With r²SCAN, we obtain for a neutral Al vacancy (next to 8 Al and 4 Mo) in TiNbMo2Al12 (space group I4/mmm) (32-atom cell, from the pure elements) an E_form of 0.99 eV.
With HSE06, we obtain for the (112̄0) surface of Al1 As1 Se1 Zn1 (space group R3m) (film thickness 8.0 Å) an electron affinity (EA) of 3.47 eV.
With GGA-PBEsol, we obtain for Y2InGaAl3N7 (space group Cm) a ΔE_mix vs. Cm In₃GaAl₃N₇ and Cm Y₃GaAl₃N₇ of 0.509 meV per atom.
Calculations on Ag2 Ba1 F12 (space group P4̄m2) with r2SCAN+D3(BJ) yield an electron effective mass m* of 0.91 m_0.
With HSE12s, we obtain for the (110) surface of Au4 Mg1 Ti1 (space group P4/mmm) (film thickness 7.2 Å) a calculated band gap of 0.00 eV.
Calculations on MnCo2Ga8 (space group Cmmm) with GGA-PBEsol yield an electronic density of states near the Fermi level (within about 0.4 eV) of 0.580 states/eV per atom, a spin polarization ratio near the Fermi energy of -15.98 %, a shear modulus (VRH average) of 55.09 GPa, an aggregate Young's modulus Y (VRH) of 141.3 GPa, a highest spin magnetic moment among all atomic sites of 0.932 μB and a VRH Poisson's ratio of 0.283.
With BLYP, we obtain for a neutral Ti vacancy (site 3 of 4) in Ti9VSi6 (space group P312) (32-atom cell) an electronic density of states near the Fermi level (within about 0.4 eV) of 0.751 states/eV per atom.
With mBEEF, we obtain for Ac1 Cs1 S2 (space group R3m) (remark: doubtful) a directional harmonic mean hole mass ⟨1/mh*⟩⁻¹ of 1.302 m_0.
With HSE06, we obtain for the (110) surface of half-Heusler MgPdSb (space group F-43m) (11.1 Å film) a calculated band gap of 0.00 eV.
Calculations on the (110) surface of Ir5 Mo4 V1 (space group P4/mmm) (film thickness 3.9 Å) with r²SCAN yield a work function φ of 4.63 eV.
With r²SCAN, we obtain for neutral Li at an interstitial site (Liᵢ) in O6 Sn1 V2 (space group P3̄1m) (27-atom simulation cell) a largest atomic shift in the host crystal of 0.135 Å.
Calculations on BaCaCdAsBi (space group Cmc21) with SevenNet-0 (machine-learned potential) yield a mean atomic volume of 32.6 Å³/atom.
Calculations on Al2 As2 Ga3 N3 (space group Cm) with HSE06 yield a calculated band gap of 0.20 eV.
Calculations on the (0001) surface of Ni1 Pd3 (space group P6₃/mmc) (film thickness 6.6 Å) with LDA yield an electronic density of states near the Fermi level (within about 0.2 eV) of 2.018 states/eV per atom, a spin polarization ratio near the Fermi energy of -70.78 % and a highest spin magnetic moment among all atomic sites of 1.010 μB.
Calculations on the (001) surface of Fe (space group Fm3̄m) (film thickness 6.8 Å) with GGA-PBEsol (remark: doubtful) yield a net magnetic moment μ of 2.49 μB/atom.
Calculations on Cr1 Ir2 (space group P6̄2m) with PET-OMat-S (machine-learned potential) yield a C44 of 142.7 GPa, a VRH Poisson's ratio of 0.295, a longitudinal wave velocity of the polycrystalline aggregate of 5.428 km s⁻¹, a polycrystalline shear wave velocity of 2.928 km s⁻¹ and a Debye temperature from elastic constants of 407.7 K.